First-principles data

wurtzite AlN with Sr on 4.17% of the cation sites and Ge on 4.17% of the cation sites, stress-free, one quasi-random Al44Sr2Ge2N48 cell / r2SCAN+rVV10 / longitudinal sound speed along c at open circuit: 10.42 km/s
wurtzite Al0.67Sc0.33N with Mg on 4.17% of the cation sites and Hf on 4.17% of the cation sites, stress-free, one quasi-random Al28Sc16Hf2Mg2N48 cell / r2SCAN+rVV10 / longitudinal sound speed along c at open circuit: 8.12 km/s
wurtzite-type ZnO containing La at 4.17% of cation sites and charge-balancing cation vacancies at 2.08% of cation sites, stress-free, Zn₄₅La₂O₄₈ SQS supercell, one configuration / r2SCAN+rVV10 (remark: not checked against measurements) / longitudinal sound speed along c at open circuit: 6.08 km/s
wurtzite AlN co-doped with B (12.5% of cation sites) and Y (12.5% of cation sites), stress-free, Al₃₆B₆Y₆N₄₈ SQS supercell, one configuration / LDA / longitudinal sound speed along c at open circuit: 9.28 km/s